Calculated properties

DFT (r2SCAN) run on FeNi2Ga3 in P4/mmm finished: ε″ (interband, 3 eV) = 10, ε″ (interband, 5 eV) = 11
DFT (r2SCAN) run on LaPdAl4 in Cmcm finished: ε″ (interband, 0.5 eV) = 79, ε″ (interband, 0.75 eV) = 44, ε″ (interband, 1 eV) = 34, ε″ (interband, 1.25 eV) = 34, ε″ (interband, 1.5 eV) = 28, ε″ (interband, 2 eV) = 23
DFT (r2SCAN) run on W5RuIr4 in P4/mmm finished: ε″ (interband, 3 eV) = 23, ε″ (interband, 5 eV) = 15
DFT (r2SCAN) run on Sc2HfGe2 in P4/mbm finished: ε″ (interband, 3 eV) = 12, ε″ (interband, 5 eV) = 11